Computed values

When a Zn atom (bonded to 4 O at 1.96 to 2.01 Å) in low-density amorphous InGaZnO4 (5.24 g/cm³) (undefected host, quenched structure no. 7) is calculated with r²SCAN with semicore states (remark: such values missed their lab check; a learned potential made the glass; the sign means little, as η is near 1), the ⁶⁷Zn C_Q is -16.5 MHz.
When a Zn atom (bonded to 4 O; to 3 O without the defect; 2.51 Å from the defect) at interstitial H (charge -1; as a hydroxyl; nearest metals In at 2.5 Å, Zn at 2.5 Å, In at 2.9 Å, Zn at 3.0 Å and In at 3.2 Å) in amorphous In-Ga-Zn oxide (In:Ga:Zn = 2:2:1) is calculated with r²SCAN (remark: such values missed their lab check; a learned potential made the glass; metals trap two of the electrons, and in HSE06 such forms are almost never as stable as charge +1; includes a lasting rearrangement of the glass), the ⁶⁷Zn C_Q is -13.9 MHz and the quadrupolar asymmetry parameter ηQ is 0.58.
We ran HSE06 on r²SCAN geometries on a Zn atom (bonded to 4 O at 1.92 to 2.03 Å) (the lower in coupling of 2 such) in In-Zn-O in the amorphous phase (In:Zn at. ratio 1:3) (undefected host, quenched structure no. 3) (remark: such values missed their lab check; a learned potential made the glass) and found that its ⁶⁷Zn C_Q is 21.5 MHz.
We ran r²SCAN on a Zn atom (bonded to 5 O; to 4 O without the defect; 3.62 Å from the defect) at an O vacancy holding one H (charge +1; as H on metal; the missing O was bonded to 1 In, 1 Ga and 1 Zn; nearest metals Ga at 1.8 Å, In at 2.1 Å, Zn at 2.5 Å, Ga at 2.8 Å and Zn at 3.4 Å) in amorphous In-Ga-Zn oxide (In:Ga:Zn = 1:2:1) (remark: such values missed their lab check; a learned potential made the glass) and found that its ⁶⁷Zn C_Q is -11.9 MHz and its quadrupolar asymmetry parameter ηQ is 0.45.
We ran LAK on r²SCAN geometries on a Zn atom (bonded to 4 O; 3.44 Å from the defect) at an O vacancy holding two H (charge +2; as one H on metal and a hydroxyl; the missing O was bonded to 2 In and 2 Zn; nearest metals Zn at 1.9 Å, In at 2.0 Å, In at 2.3 Å, Zn at 3.0 Å and Zn at 3.5 Å) in amorphous In-Zn oxide (In:Zn = 1:2) (remark: such values missed their lab check; a learned potential made the glass; the sign means little, as η is near 1) and found that its ⁶⁷Zn C_Q is -7.3 MHz.
When a Zn atom (bonded to 4 O; 3.65 Å from the defect) at an O vacancy holding one H (charge +1; as H on metal; the missing O was bonded to 2 In and 2 Zn; nearest metals Zn at 1.8 Å, In at 2.1 Å, In at 2.3 Å, Zn at 2.5 Å and In at 3.1 Å) in amorphous phase of In-Ga-Zn-O with 1:1:2 cation stoichiometry is calculated with LAK on r²SCAN geometries (remark: such values missed their lab check; a learned potential made the glass), the ⁶⁷Zn C_Q is -18.2 MHz.
When a Zn atom (bonded to 3 O and 1 H; to 4 O without the defect; 1.71 Å from the defect) at an O vacancy holding two H (charge 0; as two H on metals; the missing O was bonded to 2 Ga and 1 Zn; nearest metals Ga at 1.7 Å, Zn at 1.9 Å, Ga at 2.9 Å, Zn at 3.4 Å and Zn at 3.6 Å) in Ga-Zn-O in the amorphous phase (Ga:Zn at. ratio 1:5) is calculated with HSE06 on r²SCAN geometries (remark: such values missed their lab check; a learned potential made the glass; includes a lasting rearrangement of the glass), the ⁶⁷Zn C_Q is 12.6 MHz.
We ran r²SCAN on a Zn atom (bonded to 5 O; 3.91 Å from the defect) at an O vacancy (charge 0; the missing O was bonded to 1 In, 1 Ga and 2 Zn; nearest metals Ga at 1.7 Å, Zn at 1.9 Å, Zn at 2.0 Å, In at 2.9 Å and Ga at 3.2 Å) in amorphous phase of In-Ga-Zn-O with 4:2:3 cation stoichiometry (remark: such values missed their lab check; a learned potential made the glass) and found that its ⁶⁷Zn C_Q is 7.3 MHz and its quadrupolar asymmetry parameter ηQ is 0.74.
We ran LAK on r²SCAN geometries on a Zn atom (bonded to 4 O; 3.79 Å from the defect) at interstitial H (charge -1; as H on metal; nearest metals Ga at 1.6 Å, Zn at 2.1 Å, In at 2.7 Å, Zn at 3.2 Å and Ga at 3.3 Å) in amorphous phase of In-Ga-Zn-O with 1:3:6 cation stoichiometry (remark: such values missed their lab check; a learned potential made the glass; usually not the lowest form at this charge; includes a lasting rearrangement of the glass) and found that its ⁶⁷Zn C_Q is 23.7 MHz.
We ran LAK on r²SCAN geometries on a Zn atom (bonded to 5 O; to 4 O without the defect; 2.40 Å from the defect) at interstitial H (charge -1; as a hydroxyl; nearest metals Zn at 2.4 Å, Zn at 2.4 Å, Ga at 3.1 Å, In at 3.4 Å and Ga at 3.4 Å) in amorphous phase of In-Ga-Zn-O with 1:1:4 cation stoichiometry (remark: such values missed their lab check; a learned potential made the glass; metals trap two of the electrons, and in HSE06 such forms are almost never as stable as charge +1) and found that its ⁶⁷Zn C_Q is 16.6 MHz.
We ran LAK on r²SCAN geometries on a Zn atom (bonded to 5 O; 3.64 Å from the defect) at an O vacancy holding one H (charge +1; as H on metal; the missing O was bonded to 4 In; nearest metals In at 2.1 Å, In at 2.3 Å, In at 2.3 Å, In at 2.5 Å and Ga at 3.5 Å) in amorphous phase of In-Ga-Zn-O with 3:1:2 cation stoichiometry (remark: such values missed their lab check; a learned potential made the glass) and found that its ⁶⁷Zn C_Q is 21.7 MHz.
When a Zn atom (bonded to 4 O at 1.92 to 2.09 Å) in In-Zn-O in the amorphous phase (In:Zn at. ratio 1:1) (undefected host, quenched structure no. 4) is calculated with HSE06 on r²SCAN geometries (remark: such values missed their lab check; a learned potential made the glass), the ⁶⁷Zn C_Q is -24.4 MHz.